crystal, space group, system, functional, remark, result
NiCp adsorbed on Ni/Si-terminated NiSi(010) (axes b < a < c), -, -, rev-vdW-DF2, -, "shortest Ni-Si distance (adsorbate Ni, surface Si) 2.21 Å; d_min(Ni_ads-Ni_surf) 2.53 Å; shortest C-Ni distance (adsorbate C, surface Ni) 2.15 Å; shortest C-Si distance (adsorbate C, surface Si) 1.95 Å; longest C–C bond in the adsorbed species 1.52 Å; max. Ni-C bond length (adsorbate) 2.19 Å"
polar orthorhombic (Pca21) HfO2 with Si on 6.25% of the cation sites, -, "(001) film at -3% biaxial strain, one quasi-random Hf30Si2O64 cell, single domain, axis 1 the long one and 3 along the polarization as counted from fluorite", LDA, not checked against measurements, piezoelectric coefficient e31 -0.57 C/m2; piezoelectric coefficient e32 -1.56 C/m2; piezoelectric coefficient e15 0.07 C/m2; piezoelectric coefficient e24 0.88 C/m2
the gas-phase reaction Si(CH3)3(NHSi(CH3)3) + cyclo[OSiH2OSiH2OSiH2] → Si(CH3)3(NHSiH2OSiH2OSiH2OSi(CH3)3), -, second reactant: a molecular model of a siloxane ring of three Si; surface modeled: silica, ωB97X-D3(BJ), -, distance in the product between the formerly bonded Si and N atoms 4.02 Å; Mayer bond order of the broken Si-N bond in the product 0.00; new Si–O bond length in the product 1.67 Å; MBO of the newly formed Si–O bond in the product 1.00; new Si–N bond length in the product 1.70 Å; MBO of the newly formed Si–N bond in the product 1.15
CH2C(CH2)CH2O on Ru(10-15), -, -, optB88-vdW//rev-vdW-DF2, the same calculation in rev-vdW-DF2 missed its lab check, "formation energy relative to CH4(g), H2O(g) and H2(g) 2.30 eV"
crystalline silicon (Fd-3m) with 9.2×10²⁰ cm⁻³ of antimony impurities occupying 1.85% of the lattice sites, -, "neutral dopants in a periodic supercell, undoped r2SCAN lattice parameters, without SOC", r²SCAN, not checked against measurements, calculated band gap Eg of the undoped host 0.779 eV
elementary step MoCl5* → MoCl4* + Cl* on β-Mo2N(001) (Mo/N termination), -, -, harmonic transition-state theory on rev-vdW-DF2, this method missed its lab check on barriers; it probably has a faster way to split, "log10(kf/s⁻¹) at 200 °C 9.5; log10(kf/s⁻¹) at 300 °C 10.1; log10(kf/s⁻¹) at 400 °C 10.5; log₁₀(k_−1/s⁻¹), reverse step, per site with θ = 1 for each reacting adsorbate, T = 300 °C 1.4; log10 of the reaction probability per gas-surface collision at 300 °C 0.0"
"amorphous SiO2 with a methylated surface, used as a model of SiOCH, having 2.8 Si-CH3 and 1.4 OH per square nanometer", -, "reaction nPrCOOH → C4H7O2* + H* (by O-H scission, opening one of the surface's Si-O bonds; nPrCOOH = butanoic acid), 10 Pa gas pressure, 1.45 nm² cell", transition-state theory on ωB97M-V//r²SCAN+rVV10, "r2SCAN+rVV10 missed its lab check on sticking probabilities; one patch of a glass that a learned potential made; the product can fall back, so it assumes a further step that takes 1 s; the slab may have a lower form; with estimated vibrations", "log10 of the net rate per site in s⁻¹ at 150 °C, for this reaction in the absence of competing ones -13.6; log10 of the net rate per site in s⁻¹ at 250 °C, for this reaction in the absence of competing ones -13.8; log10 of the net rate per site in s⁻¹ at 350 °C, for this reaction in the absence of competing ones -13.9; log10 of the net rate per site in s⁻¹ at 450 °C, for this reaction in the absence of competing ones -14.0"
aluminum nitride (AlN), "P63mc, #186", "slip by 1/3[1-100] on the (0001) plane, glide set, p-type, free carriers 2×10²⁰ /cm³", PBEsol on r²SCAN geometries, not checked against measurements, "unstable stacking energy, atoms relaxed only perpendicular to the fault plane 2265 mJ/m²; GSFE at full slip (normal relaxation only) 192 mJ/m²"